First-principles data

reduced-density amorphous SiO2, reaction Si-O + NH3 → Si-NH2 + H-O of one molecule with one Si-O bond, attack at the Si of one SiO4 unit, 1.63 Å bond taken as typical, leaving O shared by 2 Si with a bridging angle of 127° by rev-vdW-DF2 on r2SCAN+rVV10 geometries (remark: barely checked against measurements; the glass is a bond-switching model; other bonds change too; probably about 0.2 eV too low, to judge by coupled cluster on molecules; includes the molecule's move from another atom, where it may react more easily) → E_act with respect to the molecule's most favorable state next to the bond 2.46 eV
(111)-oriented Si with 100% of its top-layer atoms carrying one OH apiece, etch step (*Si)3Si(OH) + HF(g) + H2O(g) → (*Si)2SiF(OH) + *SiH + H2O(g) (HF breaking the Si-Si back bond, with H2O as the proton's relay), 1.15 nm² supercell by RPBE//r2SCAN+rVV10 (remark: r2SCAN+rVV10 missed its lab check on barriers; a higher saddle may lie on the way) → activation energy from the adsorbed state 2.27 eV, transition state energy ETS referenced to the free reactants 1.45 eV, backward barrier from the surface-bound products 1.75 eV
bare Ge(001)-2×1 surface, reaction AlCl3(g) → AlCl2* + Cl* (dissociative adsorption; the two halves go to the two atoms of one dimer) at whichever two nearby dimer atoms give the lowest path (bare Ge and bare Ge), surface cell area 2.56 nm² by r2SCAN+rVV10 (remark: this method missed its lab check on barriers; the saddle may be that of another motion) → activation energy from the adsorbed state 0.56 eV, relative energy of the transition state (zero = separated reactants) -1.23 eV, ΔE‡_rev 0.03 eV, effective energy barrier (largest climb from any state to any later state on the path) 0.56 eV
a-Si3N4 with coverages of 4.3 nm⁻² for F and 4.3 nm⁻² for NH, etch step (*N)2(*NH)SiF + HF(g) → (*N)2SiF2···*NH2 (HF adding across the Si-N back bond (to *NH)), Si with F at 1.59 Å and N at 1.69, 1.80 and 1.84 Å in the initial state, 1.16 nm² per cell by HSE06-D3(BJ)//r2SCAN+rVV10 (remark: r2SCAN+rVV10 missed its lab check on barriers; its edge-sharing tetrahedra may be unusually reactive; one patch of a glass that a learned potential made; one site of one small amorphous model; the surface is metastable, as it has a lower form) → activation energy from the adsorbed state 1.80 eV, transition state energy ETS referenced to the free reactants 1.33 eV